[DFT (r2SCAN)] orthorhombic Co6ZnGa5 (Cmmm, No. 65): magnetic moment per atom = 0.00 μ_B/atom
[DFT (r2SCAN)] tetragonal MoCr2MnAl2 (P4mm, No. 99): n(Mo 4d) per atom summed over filled states = 5.5, mean energy of the filled molybdenum 4d states measured from the Fermi level = -2.45 eV, n(Cr 3d) per atom summed over filled states = 5.1, mean energy of the filled chromium 3d states measured from the Fermi level = -2.47 eV, n(Mn 3d) per atom summed over filled states = 5.8, mean energy of the filled manganese 3d states measured from the Fermi level = -2.49 eV
[r²SCAN+SOC] orthorhombic Cd2OS (Pnma, No. 62): magnitude of the valence-band spin splitting = 0.00 meV, linear-in-k valence-band spin-splitting parameter = 0.00 eV Å, spin splitting of the conduction band = 0.00 meV, spin-splitting coefficient αCB = 0.00 eV Å
[r²SCAN shifted to the HSE06 gap] orthorhombic BaPb2HgF8 (Pmmm, No. 47): photon energy hν at the 1 per micron onset of direct absorption = 4.52 eV, theoretical absorption edge offset above Eg = 0.50 eV, photon energy hν at the 10 per micron onset of direct absorption = 4.90 eV, direct-transition absorption coefficient α(589 nm) = 0.00 per μm, maximum theoretical PV efficiency for a 0.5-micrometer-thick absorber (direct absorption only) = 0.0 %
[r²SCAN+SOC] ZrSb(PO4)3 (R3c): magnitude of the valence-band spin splitting = 0.00 meV, spin splitting of the conduction band = 0.00 meV
[hybrid DFT (HSE06)] monoclinic K3AgU2S6 (C2/m, No. 12): theoretical band gap Eg = 2.21 eV
[r²SCAN+rVV10] Cs2PbCd2S4 (C2/m): volume = 29.5 Å3/atom
[DFT (r2SCAN)] Ni7Al12 (P-1): plasma frequency = 3.93 eV, rms electron group velocity at EF = 5.51 ×10⁵ m/s, ρλ = 19.6 ×10⁻¹⁶ Ω m², smallest intraband plasma frequency = 3.41 eV, max. plasma freq. = 4.42 eV, ρ × λ (best axis) = 16.3 ×10⁻¹⁶ Ω m²
[r²SCAN+rVV10] triclinic C30H32N2 (P-1, No. 2): nearest-neighbour C–H distance = 1.08 Å, C–C nearest-neighbor distance = 1.39 Å, nearest-neighbour C–N distance = 1.46 Å
[DFT (r2SCAN)] tetragonal Zr5Ge2As (I4/mcm, No. 140): ε2^inter(3 eV) = 13, ε2^inter(5 eV) = 13
[r²SCAN+rVV10] C10H12N4O5S (P1): stiffness coefficient c11 = 28.6 GPa, stiffness coefficient c12 = 21.8 GPa, stiffness coefficient c13 = 10.8 GPa, stiffness coefficient c22 = 30.5 GPa, stiffness coefficient c23 = 10.3 GPa, stiffness coefficient c33 = 41.2 GPa
[r²SCAN+rVV10] WSeS (P-3m1): n(W 5d) per atom summed over filled states = 4.9, occupied W 5d band center relative to the valence band maximum = -3.69 eV, n(Se 4p) per atom summed over filled states = 4.2, occupied Se 4p band center relative to the valence band maximum = -4.08 eV, n(S 3p) per atom summed over filled states = 4.3, occupied S 3p band center relative to the valence band maximum = -4.18 eV
[DFT (r2SCAN)] orthorhombic Mn3GeN (Cmcm, No. 63): plasma frequency = 2.18 eV, rms electron group velocity at EF = 2.66 ×10⁵ m/s, ρλ = 30.5 ×10⁻¹⁶ Ω m², smallest intraband plasma frequency = 2.03 eV, max. plasma freq. = 2.45 eV, ρ × λ (best axis) = 25.7 ×10⁻¹⁶ Ω m²
[DFT (r2SCAN)] monoclinic K2B12F12 (C2/c, No. 15): r2SCAN gap without SOC = 3.05 eV
[DFT (r2SCAN)] K2Cu(SeO4)2·6H2O (P21/c): electron m* at 4° relative to the a axis = 43 m₀
[r²SCAN+rVV10] monoclinic Tl2SrBe2F8 (C2, No. 5): m*_DOS (electrons) = 3.6 m₀, electron effective density of states (Nc) at room temperature = 1.7e+20 cm^-3, E_CB2 − E_CB1 = 0.95 eV, hole effective mass = 4.3 m₀, DOS effective mass m*_DOS (holes) = 11 m₀, effective density of states in the valence band at room temperature = 8.6e+20 cm^-3
[r²SCAN+rVV10] MnThTe3 (Cmcm): mean Bader charge on manganese atoms = 1.01 e, mean Bader charge on thorium atoms = 1.99 e, mean Bader charge on tellurium atoms = -1.00 e
[hybrid DFT (HSE06)] tetragonal MgOs2O6 (P4_2/mnm, No. 136): theoretical band gap Eg = 1.51 eV
[DFT (r2SCAN)] SrPd6Ge4 (P-6m2): volume = 16.8 Å3/atom
[r²SCAN+rVV10] monoclinic C10H7ClN2 (P2_1/c, No. 14): mean Bader charge on carbon atoms = 0.19 e, mean Bader charge on hydrogen atoms = 0.15 e, mean Bader charge on nitrogen atoms = -1.34 e, mean Bader charge on chlorine atoms = -0.27 e
[r²SCAN+rVV10] monoclinic NiN2Se2 (C2/m, No. 12): stiffness coefficient c11 = 95.3 GPa, stiffness coefficient c12 = 27.1 GPa, stiffness coefficient c13 = 5.8 GPa, stiffness coefficient c22 = 93.9 GPa, stiffness coefficient c23 = 4.5 GPa, stiffness coefficient c33 = 14.4 GPa
[r²SCAN+rVV10] TlI (Cmcm): stiffness coefficient c11 = 28.8 GPa, stiffness coefficient c12 = 8.0 GPa, stiffness coefficient c13 = 21.1 GPa, stiffness coefficient c22 = 37.5 GPa, stiffness coefficient c23 = 9.5 GPa, stiffness coefficient c33 = 26.6 GPa
[DFT (r2SCAN)] tetragonal BaAu6Ge2 (P4/mmm, No. 123): n(Ba 5p) per atom summed over filled states = 6.0, mean energy of the filled barium 5p states measured from the Fermi level = -13.55 eV, n(Au 5d) per atom summed over filled states = 9.7, mean energy of the filled gold 5d states measured from the Fermi level = -4.47 eV, n(Ge 4s) per atom summed over filled states = 1.6, mean energy of the filled germanium 4s states measured from the Fermi level = -8.81 eV
[DFT (r2SCAN)] VCuSb (P4/nmm): DOS at EF = 0.59 per eV per atom